{"formula": "Si–C bond scission in Si(CH₃)₂(OH)-CH₃, a molecular model of low-k organosilicate glass, via acidic hydrolysis with H₃O⁺ in water", "case": "3 further explicit waters, etchant at 1 mol/L, dissociative path", "xc": "ωB97M-V/C-PCM//B3LYP-D4", "remark": "this method missed its lab check; in ωB97M-V/SMD it lies below a neighboring minimum, so is no barrier from that side; probably too high, as the hydronium must stay beside the bond", "G_rel of the 2nd TS (H transfer, 25 °C, reference: reactants at infinite separation) [kJ mol⁻¹]": 109.5}
{"formula": "aqueous Ge–H oxidation of Ge(OH)₃-H with peracetic acid as the oxidant", "case": "3 further explicit waters, etchant at 1 mol/L, multistep oxidation", "xc": "ωB97M-V/SMD//B3LYP-D4", "remark": "this method missed its lab check; probably too high, as this functional overestimates saddles with a long O-O bond", "G(TS2) − G(separated reactants) at 25 °C (TS2: H–O formation, Ge–H and O–O cleavage) [kJ mol⁻¹]": 135.3}
{"formula": "aqueous cleavage of the Si-O bond of Si(OH)2-O in the ring Si(OH)2O(Si(OH)2O) (a cluster model of strained SiO2) by water (helped by H3PO4)", "case": "3 further explicit waters, etchant at 1 mol/L, associative path", "xc": "r2SCAN-D4/SMD//B3LYP-D4", "remark": "this method missed its lab check; in ωB97M-V/SMD it lies below a neighboring minimum, so is no barrier from that side", "G_rel of the 2nd TS (H transfer, 25 °C, reference: reactants at infinite separation) [kJ mol⁻¹]": 3.2, "Gibbs energy of the third activated complex (breaking of the Si-O bond and transfer of H) minus that of the separated reactants at 25 °C [kJ mol⁻¹]": 0.9}
{"formula": "aqueous cleavage of the Si-O bond of Si(OH)2-O in the ring Si(OH)2O(Si(OH)2O) (a cluster model of strained SiO2) by HF", "case": "3 further explicit waters, etchant at 1 mol/L, associative path", "xc": "ωB97M-V/C-PCM//B3LYP-D4", "remark": "this method missed its lab check; in ωB97M-V/SMD it lies below a neighboring minimum, so is no barrier from that side", "ΔG(separated reactants → TS2) for Si–O bond cleavage with transfer of hydrogen at 25 °C [kJ mol⁻¹]": -28.8}